Relaxed structures from a DFT study of an O vacancy near the interface of orthorhombic HfO2(100) on amorphous Al2O3

They can include metastable forms and reference structures, such as a clean host or a free molecule. Learned potentials proposed many of the starting structures, and made any amorphous part.

A periodic cell (Al54Hf50O180, charge -1, net moment 1 μB), relaxed in r2SCAN:
284
Lattice="11.2608 0 0 0.0512 11.2991 0 0 0 24.4026" pbc="T T T"
O 6.184 1.602 0.1
O 7.099 3.966 0.055
O 3.633 8.168 0.13
O 7.476 8.713 0.124
O 4.502 10.746 0.096
O 1.399 3.425 0.16
O 8.596 6.121 0.154
O 4.688 4.497 0.267
O 10.071 10.068 0.361
O 8.95 2.196 0.477
O 11.106 6.473 0.515
O 1.837 10.976 0.524
Hf 6.416 11.072 0.948
Hf 1.917 1.684 1.132
Hf 8.848 4.268 1.133
Hf 4.148 6.397 1.085
Hf 11.083 8.346 1.216
Hf 1.091 5.09 1.424
Hf 9.855 0.638 1.543
Hf 5.536 3.041 1.483
Hf 7.538 7.235 1.518
Hf 3.262 9.718 1.483
O 3.781 1.835 1.819
O 8.166 10.929 1.944
O 10.615 4.055 2.072
O 1.568 8.568 2.074
O 5.881 6.262 2.343
O 9.423 7.932 2.327
O 0.449 1.161 2.475
O 2.831 5.64 2.528
O 5.113 10.194 2.46
O 7.322 3.432 2.559
O 6.063 1.228 2.684
O 1.647 3.404 2.764
O 8.355 5.67 2.766
O 3.878 7.985 2.763
O 10.577 10.237 2.828
O 0.43 6.386 3.105
O 7.116 8.556 3.106
O 2.672 10.912 3.131
O 9.392 1.772 3.207
O 4.911 3.97 3.248
Hf 4.356 0.659 3.721
Hf 8.812 9.636 3.705
Hf 11.133 2.889 3.767
Hf 2.145 7.41 3.812
Hf 6.641 5.124 3.865
Hf 7.558 1.848 4.076
Hf 3.079 4.089 4.126
Hf 9.891 6.327 4.065
Hf 5.358 8.651 4.111
Hf 0.829 10.853 4.102
O 3.168 2.018 4.616
O 7.726 11.116 4.607
O 9.975 4.284 4.662
O 1.016 8.84 4.669
O 9.318 8.084 4.942
O 5.735 6.647 4.981
O 0.158 1.291 5.109
O 2.42 5.821 5.131
O 4.676 10.374 5.085
O 6.924 3.547 5.189
O 5.776 1.329 5.335
O 1.306 3.54 5.387
O 8.142 5.804 5.356
O 3.638 8.049 5.384
O 10.327 10.339 5.398
O 6.698 8.945 5.747
O 8.805 2.032 5.832
O 11.103 6.521 5.805
O 2.087 11.056 5.839
O 4.3 4.285 5.857
Hf 1.951 1.784 6.39
Hf 8.703 4.081 6.409
Hf 10.893 8.563 6.374
Hf 6.487 10.902 6.363
Hf 4.306 6.326 6.525
Hf 9.94 0.612 6.704
Hf 5.49 2.901 6.749
Hf 0.983 5.119 6.723
Hf 7.355 7.254 6.681
Hf 3.205 9.614 6.719
O 3.763 1.694 7.278
O 10.515 3.974 7.307
O 1.483 8.503 7.278
O 8.282 10.8 7.297
O 0.467 1.098 7.717
O 2.746 5.6 7.747
O 9.484 7.882 7.734
O 5.026 10.126 7.731
O 7.289 3.321 7.804
O 6.112 1.112 8
O 1.591 3.348 8.026
O 8.293 5.654 7.962
O 3.785 7.902 8.018
O 10.613 10.14 7.979
O 7.172 8.448 8.44
O 9.387 1.711 8.495
O 4.872 3.88 8.525
O 0.361 6.214 8.458
O 2.676 10.724 8.485
Hf 4.36 0.54 8.998
Hf 11.049 2.837 9.027
Hf 6.551 5.064 9
Hf 2.057 7.33 9.008
Hf 8.828 9.634 8.992
Hf 9.779 6.367 9.282
Hf 5.363 8.467 9.295
Hf 0.81 10.761 9.271
Hf 7.569 1.799 9.399
Hf 3.054 3.972 9.358
O 5.29 6.435 9.766
O 3.154 1.913 9.899
O 0.908 8.754 9.903
O 7.677 11.066 9.937
O 9.977 4.313 9.961
O 0.17 1.174 10.291
O 2.377 5.687 10.253
O 6.92 3.521 10.386
O 9.234 8.074 10.389
O 4.701 10.263 10.449
O 7.994 5.83 10.516
O 3.473 7.989 10.648
O 10.255 10.367 10.583
O 5.691 1.288 10.653
O 1.274 3.436 10.693
O 6.687 8.799 10.987
O 8.828 2 11.157
O 4.296 4.203 11.212
O 11.04 6.571 11.163
O 2.075 10.854 11.172
Hf 1.869 1.531 11.49
Hf 8.584 4.132 11.621
Hf 4.052 6.235 11.608
Hf 10.989 8.693 11.612
Hf 6.474 10.771 11.634
Hf 0.784 5.027 11.862
Hf 7.823 7.367 11.921
Hf 9.964 0.587 12.117
Hf 5.349 2.714 12.133
Hf 3.375 9.491 12.056
O 5.862 6.742 12.319
O 10.394 4.064 12.628
O 8.38 10.601 12.638
O 3.411 1.941 12.704
O 2.341 5.876 12.727
O 1.469 8.48 12.758
O 0.397 1.595 12.904
O 7.083 3.381 12.952
O 6.103 0.906 13.139
O 8.305 5.669 13.074
O 9.629 8.037 13.095
O 11.034 10.288 13.08
O 5.181 9.761 13.151
O 3.79 7.666 13.401
O 7.345 8.199 13.803
O 9.392 1.915 13.899
Al 10.927 2.927 13.917
O 1.36 3.832 13.878
Al 5.593 7.737 13.861
O 2.842 10.397 13.851
Al 2.087 7.129 14.016
Al 8.635 9.458 14.024
Al 2.89 2.859 14.132
O 4.406 3.761 14.103
Al 1.175 9.873 14.145
Al 7.895 2.702 14.334
O 0.306 6.323 14.436
Al 7.656 5.697 14.711
Al 10.133 7.312 14.699
Al 6.368 0.326 14.768
O 5.909 6.043 14.785
Al 4.19 9.915 14.952
Al 4.459 5.121 15.174
O 7.749 10.508 15.21
O 2.748 5.783 15.342
O 1.565 8.389 15.262
O 8.068 4.106 15.407
Al 0.968 4.916 15.372
O 9.988 9.004 15.367
O 6.948 1.802 15.459
O 2.347 2.085 15.519
O 5.228 8.481 15.456
O 10.769 3.821 15.57
O 0.756 10.941 15.589
O 8.882 6.565 15.709
O 5.045 11.285 15.755
Al 1.64 0.895 16.476
O 3.213 9.925 16.481
Al 10.963 9.923 16.544
Al 9.344 3.952 16.648
O 4.423 4.849 16.934
Al 2.203 8.62 16.911
Al 8.168 10.26 16.906
Al 6.076 8.107 16.961
Al 7.282 1.977 17.149
O 1.152 5.212 17.2
O 9.03 2.301 17.277
O 7.813 8.591 17.286
Al 2.909 5.65 17.434
O 6.615 6.427 17.413
O 9.764 10.847 17.409
Al 4.328 10.973 17.446
Al 8.522 6.857 17.621
O 7.244 0.284 17.71
O 0.452 1.384 17.723
O 3.092 7.371 17.734
O 2.784 0.659 17.827
O 0.722 9.161 17.782
O 6.41 3.196 17.903
Al 5.907 4.835 17.901
O 5.319 9.392 17.884
O 8.966 5.062 17.972
Al 10.052 1.17 18.221
O 10.281 7.156 18.219
Al 0.207 5.853 18.562
O 5.028 0.278 18.996
Al 1.635 1.116 19.135
O 3.101 5.356 19.27
Al 0.038 8.337 19.271
Al 6.873 0.116 19.43
O 1.209 7.003 19.456
Al 4.984 9.233 19.576
O 1.67 2.873 19.704
O 5.821 4.94 19.668
O 7.944 6.8 19.715
Al 3.049 7.245 19.725
O 10.16 2.145 19.756
O 10.809 4.763 19.776
O 4.971 7.489 19.846
O 3.204 9.203 19.804
O 8.764 0.205 19.941
Al 8.999 5.149 19.948
O 0.524 11.17 19.938
O 9.779 8.895 20.114
Al 3.047 3.898 20.217
O 6.781 1.628 20.347
O 4.431 2.838 20.305
O 8.077 3.714 20.304
Al 6.271 6.46 20.338
O 6.422 9.985 20.333
Al 4.422 1.088 20.427
Al 0.089 3.227 20.393
O 2.736 0.585 20.492
Al 6.242 3.38 20.464
Al 8.568 1.996 20.611
Al 10.218 10.575 20.637
Al 2.049 10.236 20.723
O 0.816 8.939 20.949
Al 8.869 7.694 21.134
O 9.273 5.992 21.568
O 3.025 7.184 21.789
O 4.987 0.312 21.944
O 2.531 4.307 21.917
O 7.711 8.699 22.041
O 0.232 2.776 22.098
O 6.361 6.255 22.081
Al 6.316 10.274 22.087
O 6.198 3.514 22.279
O 8.715 2.073 22.378
O 0.476 6.34 22.422
Al 0.293 8.098 22.387
O 2.771 10.096 22.401
O 10.266 10.579 22.385
O 5.276 8.884 22.545
Al 2.14 5.906 22.639
Al 3.575 8.55 22.806
Al 1.803 2.999 22.899
O 9.843 7.996 22.877
Al 3.646 0.164 23.108
Al 6.559 7.773 23.123
Al 10.028 6.01 23.289
O 2.747 1.63 23.39
Al 7.275 2.488 23.389
Al 10.159 2.484 23.396
Al 6.027 4.974 23.406
Al 8.825 9.586 23.394
O 7.422 10.875 23.362
O 10.011 4.234 23.762
O 0.844 8.925 23.806
Al 0.287 10.673 23.79
O 11.133 1.131 24.207
O 2.442 5.851 24.363
O 5.923 6.669 24.363

A periodic cell (Al54Hf50O180), relaxed in r2SCAN:
284
Lattice="11.2608 0 0 0.0512 11.2991 0 0 0 24.4026" pbc="T T T"
O 7.092 3.952 0.034
O 6.18 1.586 0.094
O 3.617 8.158 0.118
O 7.462 8.707 0.139
O 4.497 10.739 0.097
O 1.389 3.413 0.161
O 4.675 4.475 0.246
O 8.587 6.114 0.162
O 10.054 10.059 0.368
O 8.961 2.184 0.501
O 11.091 6.466 0.531
O 1.826 10.962 0.535
Hf 6.413 11.05 0.936
Hf 1.906 1.67 1.125
Hf 8.831 4.249 1.135
Hf 4.133 6.376 1.062
Hf 11.067 8.34 1.216
Hf 1.072 5.073 1.417
Hf 9.85 0.629 1.545
Hf 5.524 3.027 1.463
Hf 7.521 7.207 1.512
Hf 3.256 9.701 1.468
O 3.769 1.806 1.821
O 8.158 10.905 1.97
O 10.602 4.03 2.073
O 1.553 8.547 2.068
O 5.894 6.181 2.264
O 9.431 7.907 2.396
O 0.441 1.149 2.486
O 7.305 3.405 2.549
O 2.812 5.626 2.522
O 5.104 10.172 2.461
O 6.055 1.203 2.683
O 3.869 7.961 2.735
O 1.637 3.386 2.767
O 8.344 5.65 2.78
O 10.574 10.22 2.828
O 0.408 6.353 3.129
O 7.105 8.512 3.134
O 2.668 10.879 3.143
O 9.383 1.749 3.227
O 4.889 3.928 3.238
Hf 4.347 0.64 3.712
Hf 8.803 9.628 3.69
Hf 11.117 2.886 3.766
Hf 2.127 7.397 3.784
Hf 6.594 5.107 3.854
Hf 7.539 1.826 4.066
Hf 3.068 4.073 4.11
Hf 9.86 6.339 4.066
Hf 5.329 8.621 4.094
Hf 0.822 10.855 4.093
O 3.168 2.005 4.623
O 0.961 8.815 4.649
O 7.695 11.058 4.624
O 9.962 4.303 4.662
O 5.498 6.575 4.786
O 0.154 1.287 5.115
O 2.413 5.812 5.124
O 9.195 8.079 5.058
O 4.675 10.362 5.103
O 6.918 3.525 5.176
O 5.776 1.301 5.343
O 1.302 3.537 5.386
O 8.067 5.805 5.366
O 3.562 8.076 5.366
O 10.323 10.331 5.394
O 8.795 2.018 5.832
O 11.073 6.542 5.818
O 6.578 8.831 5.829
O 2.076 11.044 5.842
O 4.32 4.289 5.855
Hf 1.947 1.783 6.388
Hf 8.701 4.07 6.394
Hf 4.243 6.335 6.424
Hf 10.96 8.595 6.374
Hf 6.485 10.87 6.373
Hf 9.943 0.61 6.706
Hf 5.483 2.873 6.736
Hf 0.963 5.121 6.717
Hf 7.715 7.387 6.701
Hf 3.248 9.647 6.721
O 3.767 1.695 7.285
O 10.517 3.969 7.301
O 1.528 8.522 7.28
O 8.287 10.76 7.293
O 0.469 1.104 7.719
O 2.74 5.623 7.707
O 9.51 7.906 7.74
O 7.263 3.373 7.77
O 5.047 10.149 7.773
O 6.128 1.127 8
O 1.6 3.362 8.024
O 8.358 5.664 7.96
O 3.893 7.892 7.96
O 10.626 10.145 7.988
O 9.38 1.725 8.483
O 4.892 3.941 8.492
O 0.388 6.241 8.456
O 7.177 8.453 8.453
O 2.697 10.734 8.493
Hf 4.377 0.562 9.018
Hf 11.062 2.84 9.025
Hf 6.585 5.116 8.988
Hf 2.114 7.345 8.982
Hf 8.839 9.669 9.041
Hf 3.079 3.986 9.345
Hf 9.832 6.357 9.325
Hf 0.832 10.764 9.28
Hf 7.574 1.829 9.404
Hf 5.38 8.518 9.351
O 5.338 6.476 9.77
O 3.172 1.937 9.904
O 0.93 8.749 9.898
O 7.685 11.096 9.944
O 10.004 4.322 9.97
O 2.418 5.71 10.226
O 0.182 1.184 10.286
O 6.95 3.559 10.357
O 9.257 8.081 10.386
O 8.018 5.847 10.516
O 4.72 10.289 10.47
O 3.506 8.018 10.621
O 10.266 10.377 10.588
O 5.706 1.319 10.667
O 1.291 3.454 10.692
O 6.721 8.833 10.994
O 8.836 2.011 11.154
O 4.319 4.219 11.202
O 11.052 6.571 11.174
O 2.087 10.868 11.169
Hf 1.873 1.546 11.491
Hf 8.586 4.142 11.627
Hf 4.071 6.25 11.597
Hf 11.011 8.702 11.617
Hf 6.486 10.804 11.663
Hf 0.791 5.021 11.881
Hf 7.842 7.379 11.93
Hf 9.97 0.602 12.135
Hf 3.382 9.504 12.072
Hf 5.336 2.733 12.163
O 5.878 6.766 12.31
O 10.396 4.07 12.635
O 3.411 1.947 12.711
O 2.359 5.885 12.71
O 8.39 10.619 12.652
O 1.488 8.488 12.752
O 0.405 1.608 12.905
O 7.089 3.388 12.948
O 8.309 5.68 13.074
O 9.642 8.05 13.091
O 5.191 9.778 13.149
O 11.054 10.299 13.074
O 6.106 0.925 13.16
O 3.802 7.678 13.384
O 7.355 8.211 13.806
O 9.395 1.92 13.897
Al 10.93 2.935 13.926
O 1.365 3.846 13.869
Al 5.603 7.744 13.862
O 2.85 10.406 13.857
Al 2.101 7.13 14.012
Al 8.641 9.47 14.038
Al 2.889 2.867 14.139
O 4.412 3.764 14.096
Al 1.183 9.882 14.156
Al 7.897 2.707 14.338
O 0.315 6.327 14.421
Al 7.664 5.707 14.717
Al 10.145 7.321 14.7
Al 6.37 0.338 14.79
O 5.913 6.049 14.773
Al 4.192 9.923 14.967
Al 4.464 5.128 15.17
O 7.75 10.518 15.22
O 2.754 5.789 15.327
O 1.574 8.392 15.256
O 8.074 4.114 15.404
Al 0.973 4.926 15.373
O 9.998 9.016 15.363
O 6.949 1.817 15.47
O 2.335 2.102 15.524
O 5.23 8.487 15.453
O 10.775 3.828 15.569
O 0.759 10.949 15.595
O 8.894 6.573 15.707
O 5.042 11.294 15.765
Al 1.642 0.904 16.483
O 3.21 9.928 16.487
Al 9.349 3.958 16.649
Al 10.964 9.933 16.552
O 4.426 4.849 16.925
Al 2.203 8.618 16.913
Al 8.165 10.265 16.918
Al 6.077 8.109 16.962
Al 7.285 1.983 17.163
O 1.157 5.22 17.195
O 9.033 2.307 17.276
O 7.815 8.593 17.286
Al 2.914 5.649 17.441
O 6.618 6.427 17.401
O 9.763 10.852 17.417
Al 4.324 10.975 17.456
Al 8.524 6.861 17.626
O 7.241 0.29 17.719
O 0.453 1.386 17.728
O 3.095 7.37 17.732
O 2.787 0.668 17.832
O 0.721 9.16 17.782
O 6.408 3.195 17.923
Al 5.908 4.838 17.895
O 5.319 9.393 17.881
O 8.962 5.063 17.971
Al 10.054 1.177 18.221
O 10.284 7.155 18.22
Al 0.21 5.852 18.564
O 5.023 0.259 19.01
Al 1.633 1.115 19.142
O 3.099 5.353 19.269
Al 0.037 8.335 19.274
Al 6.874 0.11 19.439
O 1.211 7.002 19.457
Al 4.98 9.24 19.574
O 1.662 2.87 19.709
O 5.815 4.947 19.659
O 7.944 6.801 19.708
Al 3.05 7.245 19.726
O 10.153 2.139 19.76
O 10.807 4.76 19.773
O 4.968 7.494 19.842
O 3.199 9.203 19.807
Al 8.997 5.144 19.945
O 0.521 11.166 19.942
O 8.754 0.198 19.959
O 9.778 8.89 20.118
Al 3.042 3.894 20.213
O 4.426 2.834 20.288
O 8.073 3.709 20.302
Al 6.268 6.463 20.328
O 6.426 9.975 20.335
Al 4.418 1.087 20.431
O 6.774 1.625 20.35
Al 0.082 3.223 20.397
Al 6.236 3.378 20.435
O 2.732 0.584 20.502
Al 8.562 1.991 20.616
Al 10.214 10.57 20.641
Al 2.043 10.233 20.727
O 0.813 8.934 20.956
Al 8.863 7.688 21.129
O 9.268 5.988 21.566
O 3.021 7.173 21.784
O 4.987 0.311 21.948
O 2.523 4.297 21.916
O 7.711 8.696 22.047
O 0.22 2.769 22.103
O 6.37 6.253 22.068
Al 6.313 10.27 22.085
O 6.173 3.513 22.257
O 8.699 2.069 22.387
O 0.466 6.333 22.43
Al 0.284 8.091 22.391
O 2.764 10.09 22.406
O 10.259 10.568 22.391
O 5.27 8.883 22.541
Al 2.131 5.896 22.631
Al 3.571 8.542 22.793
Al 1.795 2.989 22.897
O 9.835 7.984 22.892
Al 3.642 0.157 23.105
Al 6.551 7.769 23.112
Al 10.018 6.002 23.286
O 2.738 1.618 23.398
Al 7.234 2.484 23.353
Al 10.148 2.477 23.404
Al 6.017 4.97 23.387
Al 8.82 9.575 23.392
O 7.415 10.864 23.37
O 10.002 4.228 23.77
O 0.831 8.916 23.815
Al 0.277 10.663 23.79
O 11.129 1.119 24.212
O 5.899 6.666 24.335
O 2.425 5.836 24.358

A periodic cell (Al54Hf50O180, charge -2), relaxed in r2SCAN:
284
Lattice="11.2608 0 0 0.0512 11.2991 0 0 0 24.4026" pbc="T T T"
O 6.175 1.614 0.104
O 7.096 3.976 0.068
O 8.597 6.12 0.147
O 3.633 8.172 0.132
O 7.49 8.701 0.107
O 4.501 10.747 0.092
O 1.399 3.429 0.16
O 4.684 4.503 0.268
O 10.074 10.065 0.36
O 8.927 2.195 0.461
O 11.105 6.474 0.506
O 1.839 10.984 0.517
Hf 6.405 11.093 0.965
Hf 1.917 1.691 1.14
Hf 8.847 4.275 1.14
Hf 4.149 6.406 1.095
Hf 11.088 8.342 1.227
Hf 1.093 5.096 1.433
Hf 9.852 0.638 1.547
Hf 5.533 3.056 1.496
Hf 7.54 7.239 1.519
Hf 3.263 9.724 1.492
O 3.781 1.845 1.815
O 8.162 10.931 1.933
O 10.616 4.057 2.066
O 1.574 8.58 2.078
O 5.884 6.262 2.345
O 9.415 7.943 2.311
O 0.447 1.165 2.472
O 2.833 5.647 2.532
O 5.111 10.208 2.461
O 7.323 3.442 2.565
O 6.063 1.238 2.683
O 1.642 3.411 2.764
O 8.359 5.676 2.757
O 3.886 7.99 2.76
O 10.569 10.245 2.829
O 0.429 6.408 3.088
O 7.109 8.561 3.094
O 2.672 10.923 3.127
O 9.39 1.781 3.197
O 4.91 3.978 3.258
Hf 4.36 0.666 3.733
Hf 8.803 9.637 3.712
Hf 11.131 2.892 3.776
Hf 2.159 7.412 3.827
Hf 6.648 5.14 3.879
Hf 7.56 1.859 4.086
Hf 3.074 4.096 4.142
Hf 9.895 6.33 4.07
Hf 5.36 8.65 4.133
Hf 0.828 10.854 4.107
O 3.155 2.015 4.605
O 7.729 11.131 4.599
O 9.971 4.289 4.657
O 1.027 8.846 4.669
O 9.356 8.096 4.918
O 5.725 6.657 4.993
O 0.156 1.291 5.103
O 2.381 5.819 5.13
O 4.68 10.376 5.083
O 6.928 3.552 5.187
O 5.777 1.34 5.333
O 8.146 5.831 5.332
O 1.295 3.534 5.389
O 3.642 8.045 5.383
O 10.327 10.348 5.397
O 6.739 8.955 5.722
O 8.808 2.046 5.828
O 11.094 6.516 5.811
O 2.087 11.056 5.838
O 4.25 4.262 5.868
Hf 1.96 1.784 6.392
Hf 8.681 4.112 6.412
Hf 10.888 8.566 6.373
Hf 6.489 10.908 6.363
Hf 4.362 6.307 6.596
Hf 9.942 0.626 6.702
Hf 0.988 5.118 6.726
Hf 7.277 7.231 6.712
Hf 3.191 9.595 6.718
Hf 5.5 2.94 6.759
O 3.764 1.694 7.276
O 10.502 3.97 7.303
O 1.463 8.499 7.28
O 8.287 10.813 7.291
O 0.471 1.106 7.713
O 5.02 10.117 7.711
O 7.327 3.293 7.832
O 2.75 5.588 7.767
O 9.54 7.889 7.772
O 6.115 1.104 7.995
O 1.587 3.347 8.027
O 8.296 5.675 7.956
O 3.727 7.907 8.033
O 10.62 10.161 7.971
O 7.221 8.48 8.426
O 9.396 1.692 8.507
O 0.359 6.187 8.468
O 2.671 10.723 8.481
O 4.869 3.839 8.558
Hf 4.361 0.528 8.986
Hf 11.041 2.841 9.02
Hf 6.539 5.049 8.964
Hf 2.035 7.32 9.024
Hf 8.847 9.646 8.985
Hf 5.383 8.386 9.21
Hf 9.776 6.381 9.283
Hf 0.812 10.768 9.267
Hf 7.567 1.799 9.399
Hf 3.046 3.964 9.364
O 5.252 6.39 9.772
O 3.148 1.896 9.899
O 0.894 8.758 9.903
O 7.687 11.065 9.941
O 9.975 4.314 9.966
O 0.172 1.177 10.291
O 2.362 5.676 10.269
O 6.91 3.52 10.399
O 9.234 8.086 10.404
O 7.991 5.837 10.508
O 4.686 10.267 10.454
O 5.696 1.283 10.637
O 10.261 10.374 10.587
O 1.273 3.428 10.696
O 3.451 7.972 10.66
O 6.677 8.782 10.967
O 8.832 2.007 11.162
O 4.277 4.192 11.23
O 11.043 6.578 11.165
O 2.062 10.845 11.179
Hf 1.872 1.525 11.489
Hf 8.579 4.139 11.611
Hf 4.044 6.227 11.615
Hf 10.985 8.698 11.614
Hf 6.466 10.751 11.605
Hf 0.782 5.026 11.853
Hf 7.815 7.37 11.91
Hf 3.383 9.487 12.035
Hf 9.963 0.587 12.109
Hf 5.359 2.707 12.109
O 5.856 6.74 12.32
O 10.393 4.069 12.63
O 8.379 10.594 12.632
O 3.415 1.938 12.703
O 2.328 5.873 12.739
O 1.462 8.48 12.765
O 0.395 1.594 12.904
O 7.08 3.38 12.951
O 6.099 0.893 13.12
O 8.303 5.669 13.069
O 9.632 8.035 13.101
O 11.026 10.289 13.091
O 5.188 9.739 13.16
O 3.785 7.661 13.412
O 7.348 8.194 13.805
O 2.848 10.395 13.844
O 9.394 1.916 13.906
Al 10.925 2.928 13.912
O 1.361 3.826 13.888
Al 5.591 7.747 13.854
Al 2.081 7.133 14.016
Al 8.639 9.456 14.013
Al 2.897 2.858 14.129
O 4.405 3.766 14.111
Al 1.181 9.873 14.134
Al 7.896 2.702 14.327
O 0.303 6.325 14.453
Al 6.371 0.317 14.747
Al 7.652 5.699 14.702
Al 10.128 7.311 14.702
O 5.908 6.046 14.79
Al 4.195 9.91 14.94
Al 4.459 5.125 15.175
O 7.755 10.505 15.205
O 1.562 8.392 15.266
O 6.95 1.792 15.446
O 8.062 4.107 15.402
Al 0.967 4.914 15.373
O 2.745 5.785 15.356
O 9.983 9 15.379
O 2.367 2.077 15.519
O 5.231 8.478 15.46
O 10.767 3.823 15.572
O 0.762 10.939 15.588
O 8.878 6.56 15.712
O 5.055 11.277 15.749
Al 1.651 0.89 16.468
O 3.22 9.922 16.476
Al 10.971 9.918 16.54
Al 9.338 3.958 16.64
O 4.426 4.854 16.938
Al 2.207 8.621 16.909
Al 8.178 10.258 16.897
Al 6.08 8.107 16.96
Al 7.283 1.971 17.136
O 1.151 5.205 17.206
O 9.03 2.303 17.266
O 7.817 8.592 17.29
Al 2.908 5.65 17.429
O 6.617 6.429 17.421
O 9.774 10.85 17.407
Al 4.337 10.971 17.439
Al 8.522 6.855 17.619
O 7.256 0.281 17.708
O 0.462 1.39 17.715
O 3.088 7.37 17.74
O 2.787 0.65 17.824
O 0.726 9.16 17.785
O 6.415 3.196 17.881
Al 5.911 4.833 17.9
O 5.321 9.39 17.889
O 8.965 5.06 17.973
Al 10.062 1.18 18.2
O 10.283 7.153 18.22
Al 0.207 5.849 18.564
O 5.035 0.294 18.982
Al 1.641 1.112 19.13
O 3.101 5.354 19.271
Al 0.04 8.335 19.271
Al 6.873 0.116 19.427
O 1.207 6.997 19.46
Al 4.983 9.222 19.579
O 10.158 2.134 19.745
O 1.672 2.868 19.704
O 5.829 4.933 19.669
O 7.947 6.799 19.716
Al 3.047 7.24 19.728
O 10.809 4.755 19.774
O 4.971 7.48 19.847
O 3.205 9.198 19.805
Al 9 5.147 19.95
O 0.527 11.171 19.935
O 8.752 0.196 19.96
O 9.782 8.895 20.11
Al 3.046 3.898 20.221
O 6.777 1.631 20.342
O 4.432 2.841 20.316
O 8.081 3.709 20.303
Al 6.275 6.455 20.339
O 6.41 9.99 20.332
Al 4.429 1.088 20.424
Al 0.087 3.217 20.39
O 2.744 0.581 20.484
Al 6.246 3.38 20.484
Al 8.566 1.988 20.61
Al 10.219 10.575 20.637
Al 2.052 10.234 20.723
O 0.819 8.938 20.947
Al 8.874 7.695 21.137
O 9.276 5.989 21.566
O 3.026 7.184 21.791
O 4.985 0.312 21.943
O 2.527 4.31 21.918
O 7.708 8.702 22.03
O 0.232 2.772 22.094
O 6.363 6.253 22.081
Al 6.315 10.276 22.091
O 6.213 3.514 22.292
O 8.719 2.072 22.372
O 0.477 6.342 22.419
Al 0.294 8.1 22.389
O 2.773 10.097 22.398
O 10.274 10.581 22.384
O 5.277 8.882 22.542
Al 2.14 5.909 22.645
Al 3.576 8.552 22.811
Al 1.8 3.002 22.902
O 9.842 7.999 22.864
Al 3.644 0.166 23.111
Al 6.564 7.773 23.121
Al 10.029 6.008 23.293
O 2.746 1.633 23.383
Al 7.298 2.489 23.418
Al 10.157 2.484 23.395
Al 6.027 4.975 23.416
Al 8.823 9.587 23.399
O 7.421 10.877 23.363
O 10.009 4.231 23.759
O 0.845 8.924 23.807
Al 0.288 10.674 23.796
O 11.125 1.134 24.21
O 2.441 5.857 24.368
O 5.921 6.673 24.362
